DFT results

Calculations on SiBiTe3 [P21/m, monoclinic] with r2SCAN+rVV10 yield a formation energy of -0.04 eV per atom.
Calculations on AuPt4Mn5 [P4/mmm, tetragonal] with HSE12s (remark: not the ground state) yield a total magnetic moment per atom of 2.37 Bohr magnetons per atom.
With PBEsol, we obtain for GaIr2W [P4/mmm, tetragonal] a bulk modulus of 290 GPa.
With r2SCAN, we obtain for AgCuZnGeTe4 [I-4] a cell parameter a of 6.129 Å, a c-axis length of 12.29 Å, a mass per unit volume of 5.899 g/cc and a mean nearest-neighbour distance of 2.607 Å.
Calculations on CrMoSb4 [Cm, monoclinic] (+2.4% biaxial strain in (001), no Poisson relaxation) with HSE06 yield an electronic density of states near the Fermi level (within about 0.4 eV) of 0.331 states/eV per atom and a maximum local spin moment of 3.635 μ_B.
With PBEsol, we obtain for Al4Co5Fe [P4/mmm, tetragonal] (pressurized to 5 GPa) an electronic density of states near the Fermi level (within about 0.2 eV) of 0.475 states/eV per atom, a spin polarization near the Fermi level of 6.64 % and a maximum local spin moment of 2.736 μ_B.
Calculations on Au3CuNi2Pt6Co4 [P1, triclinic] with HSE06 yield a calculated VBM–CBM gap of 0.00 eV.
With rVV10, we obtain for Cu7Co [Fm-3m, cubic] (remark: not the ground state) an average volume per atom of 12.1 Å3/atom.
With r2SCAN, we obtain for InCu3 [Fm-3m, cubic] a formation energy of 0.02 eV per atom.
Calculations on Co4IrZr [F-43m, cubic] with r2SCAN yield an average volume per atom of 12.9 Å3/atom.
Calculations on Zn5CrNi2O8 [P4/mmm] with r2SCAN yield an average volume per atom of 9.6 Å3/atom.
Calculations on BePbPSb [Cc] with PBEsol (remark: without LO-TO splitting) yield a highest optical phonon frequency at Γ of 608 cm-1.
With PBEsol, we obtain for Li3Pt2 [I4/mmm, tetragonal] a formation energy of -0.42 eV per atom.
Calculations on WO2 [Fm-3m] with rMS-RPBEl yield an electronic density of states near the Fermi level (within about 0.2 eV) of 1.534 states/eV per atom, a ⟨v_F⟩ of 2.016 10⁵ m/s and a relative energy (rutile phase = 0) of 535.4 meV per atom.
Calculations on Sn2NbTiAs2 [P4mm, tetragonal] with PBEsol yield an electronic density of states near the Fermi level (within about 0.2 eV) of 0.333 states/eV per atom, a G_H of 60.43 GPa, a Young's modulus E in the Hill approximation of 154.4 GPa, a C11 of 188.9 GPa, a C12 of 109.2 GPa and a C13 of 50.71 GPa.
Calculations on Cu2BaO2 [I41/amd, tetragonal] (in the unit cell of SrCu2O2) with GLLB-SC yield a calculated minimum direct band gap of 3.688 eV.